DFT results

polar orthorhombic (Pca21) Hf₀.₅Zr₀.₅O₂ with Ga on 12.5% of the cation sites and compensating vacancies on 3.12% of the O sites, film orientation (111), biaxial strain +2%, one Hf₁₄Zr₁₄Ga₄O₆₂ SQS, switching path: uniform, via tetragonal
functional: HSE06 on r²SCAN+rVV10 geometries
remark: not checked against measurements; the polar phase is strongly distorted; the tetragonal structure is distorted; the reversed state isn't stable
barrier to the t-phase: 9.2 meV per formula unit

polar orthorhombic (Pca21) ZrO₂ with La on 6.25% of the cation sites and compensating vacancies on 1.56% of the O sites, film orientation (111), biaxial strain -3%, one Zr₃₀La₂O₆₃ SQS, switching path: uniform, via tetragonal
functional: HSE06 on r²SCAN+rVV10 geometries
remark: not checked against measurements; the tetragonal structure is distorted; the reversed state isn't stable
barrier to the t-phase: 4.0 meV per formula unit

polar orthorhombic (Pca21) Hf₀.₂₅Zr₀.₇₅O₂ with Gd on 12.5% of the cation sites and compensating vacancies on 3.12% of the O sites, unstressed, one Zr₂₁Hf₇Gd₄O₆₂ SQS, uniform polarization inversion, polar → tetragonal → reversed polar
functional: HSE06 on r²SCAN+rVV10 geometries
remark: not checked against measurements; the polar phase is strongly distorted; a more distorted form of the stress-free polar phase is lower; the tetragonal structure is distorted; the reversed state isn't stable
barrier to the t-phase: 5.9 meV per formula unit